- zirconium nickel antimonide (Zr2Ni2Sb) (P4/mbm): HSEsol near-Fermi-level density of states (DOS, window half-width ≈ 0.2 eV) 0.313 states/eV per atom
- cadmium mercury telluride (CdHgTe2) (P3m1): r2SCAN unit-cell edge length a 4.637 angstrom, unit-cell parameter c 22.83 angstrom
- L12 Ni3In, Mn_Ni, 16.7% Mn doping: rev-vdW-DF2 near-Fermi-level density of states (DOS, window half-width ≈ 0.4 eV) 0.780 states/eV per atom, spin polarization near the Fermi level -34.36 %, net spin magnetization integrated over the cell 4.894 μB, maximum local spin moment 3.549 μB
- CrPO5 (P4/n): r²SCAN+rVV10 (remark: doubtful) hole eff. mass (directional harmonic avg.) 4.695 m_e